First-principles data

compound	symmetry	system	theory	remark	result
bixbyite lanthanum(III) oxide	-	point defect Pd_La, Wyckoff site 8a, coordination number 6 with O ligands, mean distance 2.45 Å, each chemical potential equal to the energy per atom of the pure element	hybrid DFT (HSE06)	a hybrid suits this metal reservoir poorly; not checked against measurements	formation energy with Fermi level in mid gap 9.11 eV; most stable charge with Fermi level in mid gap -1 e; formation energy with Fermi level at valence band top (charge +1) 7.73 eV; formation energy with Fermi level at valence band top (charge 0) 9.65 eV; formation energy with Fermi level at valence band top (charge -1) 11.59 eV; formation energy with Fermi level at valence band top (charge -2) 14.23 eV
ordered Hf0.5Zr0.5O2	P21, #4	point defect Pb_Hf, ordered alloy, elemental reference states for all atomic chemical potentials	rev-vdW-DF2 with HSE06 band edges	not checked against measurements	formation energy with Fermi level in mid gap 8.48 eV; most stable charge with Fermi level in mid gap -2 e
rhombohedral barium titanium oxide	R3m, #160	point defect Sc_Ti, using elemental reference phases for the atomic chemical potentials	hybrid DFT (HSE06)	a hybrid suits this metal reservoir poorly; not checked against measurements	formation energy with Fermi level in mid gap 0.15 eV; most stable charge with Fermi level in mid gap -1 e; formation energy with Fermi level at valence band top (charge +1) 0.80 eV; formation energy with Fermi level at valence band top (charge -1) 2.23 eV
YAG (Y3Al5O12)	Ia-3d	interstitial Ni, with the pure elements as reservoirs	rev-vdW-DF2 with HSE06 band edges	a lower state may be missing; not checked against measurements	formation energy with Fermi level in mid gap 4.38 eV; most stable charge with Fermi level in mid gap 1 e
ordered Mg0.125Zn0.875Se	F-43m, #216	point defect As_Mg, ordered alloy, elemental reference states for all atomic chemical potentials	rev-vdW-DF2 with HSE06 band edges	not checked against measurements	formation energy with Fermi level in mid gap 3.48 eV; most stable charge with Fermi level in mid gap 1 e
ordered Mg0.5Zn0.5Se	P-4m2, #115	point defect Cr_Zn, ordered alloy, elemental reference states for all atomic chemical potentials	r2SCAN+rVV10 with HSE06 band edges	not checked against measurements	formation energy with Fermi level in mid gap 1.15 eV; most stable charge with Fermi level in mid gap 0.00 e
rhombohedral Bi2Te3	R-3m	Pd on Bi's site, with the pure elements as reservoirs	hybrid DFT (HSE06)	a hybrid suits this metal reservoir poorly; not checked against measurements	formation energy with Fermi level in mid gap 0.58 eV; most stable charge with Fermi level in mid gap -1 e; formation energy with Fermi level at valence band top (charge +1) 0.34 eV; formation energy with Fermi level at valence band top (charge 0) 0.62 eV; formation energy with Fermi level at valence band top (charge -1) 1.01 eV; formation energy with Fermi level at valence band top (charge -3) 2.36 eV
ordered Ga0.75Al0.25P	P-43m, #215	point defect Ge_Al, ordered alloy, elemental reference states for all atomic chemical potentials	r2SCAN with HSE06 band edges	not checked against measurements	formation energy with Fermi level in mid gap 1.61 eV; most stable charge with Fermi level in mid gap 1 e